RPBE gives LiAgF2 (R-3m) (-2% uniaxial strain along [1-100]) a strain energy of 0.786 meV atom⁻¹ and an axial stress under uniaxial loading (tensile positive) of -1.116 GPa. DFT (PBE) gives Ge7Si3 (R3m) (+1.6% biaxial strain in the (10-10) plane, other dimensions held) a strain energy of 6.166 meV atom⁻¹ and a mean in-plane normal stress in the tension-positive convention of 2.603 GPa. EAM (force field) gives CoFe (P-3m1) (-1% biaxial strain in the (10-10) plane) a strain energy of 1.356 meV atom⁻¹ and a mean in-plane normal stress in the tension-positive convention of -1.998 GPa. DFT (PBEsol) predicts that ordered Zr0.5Hf0.5O2 (P2_1/c) (uniaxial strain ∥ [001]: -2.25%, transverse dimensions constant) has a strain energy of 6.466 meV atom⁻¹ and an axial stress under uniaxial loading (tensile positive) of -7.338 GPa. r2SCAN meta-GGA predicts that monoclinic sodium hydroxide (P2_1/m) (+2% biaxial strain parallel to (001), zero out-of-plane strain) has a strain energy of 2.833 meV atom⁻¹ and a mean in-plane normal stress in the tension-positive convention of 2.062 GPa. CHGNet 0.3.0 (machine-learned potential) gives Mo5Nb2 (Fmmm) (under uniaxial strain of -2% in the [100] direction) a strain energy of 2.981 meV atom⁻¹ and an axial stress under uniaxial loading (tensile positive) of -3.121 GPa. MACE-MPA-0 (machine-learned potential) gives WMo6 (R-3) (-3% biaxial strain in the (0001) plane) a strain energy of 41.50 meV atom⁻¹ and a mean in-plane normal stress in the tension-positive convention of -15.22 GPa. PET-MAD-S 1.6 (machine-learned potential) predicts that orthorhombic NiGe (Pnma) (+1.6% uniaxial strain along [100]) has a strain energy of 0.878 meV atom⁻¹ and an axial stress under uniaxial loading (tensile positive) of 1.329 GPa. PET-OMat-S (machine-learned potential) predicts that Mg4NaRb3F12 (Im-3m) (ε_biax = +1.5% in the (111) plane) has a strain energy of 2.536 meV atom⁻¹ and a mean in-plane normal stress in the tension-positive convention of 1.948 GPa. PET-OMAD-S (machine-learned potential) predicts that aluminum phosphate tridymite (P6_3mc) (ε_biax = +1.2% in the (0001) plane) has a strain energy of 3.244 meV atom⁻¹ and a mean in-plane normal stress in the tension-positive convention of 2.439 GPa. CHGNet 0.3.0 (machine-learned potential) predicts that La2SO6 (C2/c) (+0.8% biaxial strain in the (010) plane) has a strain energy of 0.657 meV atom⁻¹ and a mean in-plane normal stress in the tension-positive convention of 0.951 GPa. PET-OMAD-S+D3(BJ) (machine-learned potential) predicts that ZrSn3S8 (R-3m) (+3% biaxial strain in the (0001) plane, other dimensions held) has a strain energy of 12.92 meV atom⁻¹ and a mean in-plane normal stress in the tension-positive convention of 3.022 GPa. DFT (PBEsol) predicts that zinc-blende InAs (F-43m) (-1.6% biaxial strain in the (001) plane) has a strain energy of 3.439 meV atom⁻¹ and a mean in-plane normal stress in the tension-positive convention of -1.232 GPa. GFN1-xTB (tight binding) gives Ga6AlP7 (R3m) (+1% uniaxial strain along [11-20]) a strain energy of 0.696 meV atom⁻¹ and an axial stress under uniaxial loading (tensile positive) of 0.995 GPa. DFT (PBEsol) gives AgLiCl2 (R-3m) (-1% uniaxial strain along [0001]) a strain energy of 0.229 meV atom⁻¹ and an axial stress under uniaxial loading (tensile positive) of -0.317 GPa. PET-OMat-S (machine-learned potential) gives TlScS2 (P6_3/mmc) (+2.4% biaxial strain parallel to (10-10), zero out-of-plane strain) a strain energy of 9.947 meV atom⁻¹ and a mean in-plane normal stress in the tension-positive convention of 2.643 GPa.